1. crystalline TaC on amorphous ZrO2 with 7 O/nm² between them: r2SCAN meta-GGA (remark: a learned potential made the glass; this method failed its lab check) effective metal work function 3.746 eV
2. crystalline platinum electrode on zirconia, with 7 O/nm² at the interface: r2SCAN meta-GGA (remark: a learned potential made the glass; this method failed its lab check) effective metal work function 6.584 eV
3. Sn3Pt electrode on silica: r2SCAN meta-GGA (remark: a learned potential made the glass) effective metal work function 4.267 eV, separated-electrode WF 4.264 eV, work per unit area to separate the interface without relaxation 0.057 J/m^2
4. Pt3Zr electrode on zirconia: r2SCAN meta-GGA (remark: a learned potential made the glass; this method failed a lab check: effective work function on HfO₂) effective metal work function 4.550 eV
5. largely disordered PbW on amorphous Al2O3: r2SCAN meta-GGA (remark: a learned potential made the glass; this method failed its lab check) effective metal work function 4.044 eV
6. AlTi on amorphous HfO2: r2SCAN meta-GGA (remark: a learned potential made the glass; this method failed a lab check: effective work function on HfO₂) effective metal work function 3.602 eV
7. crystalline Ti3MoC4 electrode on alumina, with 4.5 O/nm² at the interface: r2SCAN meta-GGA (remark: a learned potential made the glass; this method failed its lab check) effective metal work function 4.015 eV
8. largely disordered IrPb electrode on alumina: r2SCAN meta-GGA (remark: a learned potential made the glass; this method failed its lab check) effective metal work function 4.094 eV
9. crystalline W3Mo on amorphous ZrO2 with 4.5 O/nm² between them: r2SCAN meta-GGA (remark: a learned potential made the glass; this method failed its lab check) effective metal work function 4.087 eV
10. crystalline Hf3TaC4 electrode on zirconia, with 7 O/nm² at the interface: r2SCAN meta-GGA (remark: a learned potential made the glass; this method failed its lab check) effective metal work function 3.393 eV
11. crystalline Nb3Os electrode on zirconia: r2SCAN meta-GGA (remark: a learned potential made the glass; this method failed its lab check) effective metal work function 3.768 eV
12. Ru3Ga electrode on zirconia: r2SCAN meta-GGA (remark: a learned potential made the glass; this method failed a lab check: effective work function on HfO₂) effective metal work function 4.346 eV
13. largely disordered Mg on amorphous Al2O3 with 2 O/nm² between them: r2SCAN meta-GGA (remark: a learned potential made the glass; this method failed its lab check) effective metal work function 3.079 eV
14. crystalline HfW electrode on zirconia: r2SCAN meta-GGA (remark: a learned potential made the glass; this method failed its lab check) effective metal work function 3.775 eV
15. largely disordered thallium electrode on hafnium oxide, with 7 O/nm² at the interface: r2SCAN meta-GGA (remark: a learned potential made the glass; this method failed its lab check) effective metal work function 5.377 eV
16. largely disordered BeNi electrode on alumina, with 4.5 O/nm² at the interface: r2SCAN meta-GGA (remark: a learned potential made the glass; this method failed its lab check) effective metal work function 4.821 eV
17. crystalline Nb3W on amorphous ZrO2 with 2 O/nm² between them: r2SCAN meta-GGA (remark: a learned potential made the glass; this method failed its lab check) effective metal work function 3.691 eV
18. crystalline MoNbN2 electrode on zirconia, with 2 O/nm² at the interface: r2SCAN meta-GGA (remark: a learned potential made the glass; this method failed its lab check) effective metal work function 4.313 eV
19. Ta3W electrode on hafnium oxide: r2SCAN meta-GGA (remark: a learned potential made the glass; this method failed a lab check: effective work function on HfO₂) effective metal work function 3.731 eV
20. MoPd electrode on silica: r2SCAN meta-GGA (remark: a learned potential made the glass) effective metal work function 4.523 eV, separated-electrode WF 4.460 eV, work per unit area to separate the interface without relaxation 0.649 J/m^2
21. Ta3Ru electrode on zirconia: r2SCAN meta-GGA (remark: a learned potential made the glass; this method failed a lab check: effective work function on HfO₂) effective metal work function 4.004 eV
22. crystalline ReRu electrode on hafnium oxide, with 7 O/nm² at the interface: r2SCAN meta-GGA (remark: a learned potential made the glass; this method failed its lab check) effective metal work function 5.165 eV
23. Sc3Nb on amorphous Al2O3: r2SCAN meta-GGA (remark: a learned potential made the glass; this method failed a lab check: effective work function on HfO₂) effective metal work function 3.429 eV
24. Sr3Mo electrode on silica: r2SCAN meta-GGA (remark: a learned potential made the glass) effective metal work function 3.061 eV, separated-electrode WF 2.521 eV
25. largely disordered LaW on amorphous HfSiO4: r2SCAN meta-GGA (remark: a learned potential made the glass; this method failed its lab check) effective metal work function 3.525 eV
26. Lu3Mo electrode on alumina: r2SCAN meta-GGA (remark: a learned potential made the glass; this method failed a lab check: effective work function on HfO₂) effective metal work function 3.281 eV
27. W3Rh electrode on hafnium oxide: r2SCAN meta-GGA (remark: a learned potential made the glass; this method failed a lab check: effective work function on HfO₂) effective metal work function 3.929 eV
28. PdZr electrode on silica: r2SCAN meta-GGA (remark: a learned potential made the glass) effective metal work function 3.827 eV, separated-electrode WF 3.660 eV
29. BaCo on amorphous HfO2: r2SCAN meta-GGA (remark: a learned potential made the glass; this method failed a lab check: effective work function on HfO₂) effective metal work function 3.176 eV
30. crystalline NbYC2 electrode on hafnium oxide: r2SCAN meta-GGA (remark: a learned potential made the glass; this method failed its lab check) effective metal work function 3.518 eV
31. largely disordered OsZr electrode on zirconia: r2SCAN meta-GGA (remark: a learned potential made the glass; this method failed its lab check) effective metal work function 3.758 eV
32. CdGa on amorphous Al2O3: r2SCAN meta-GGA (remark: a learned potential made the glass; this method failed a lab check: effective work function on HfO₂) effective metal work function 3.840 eV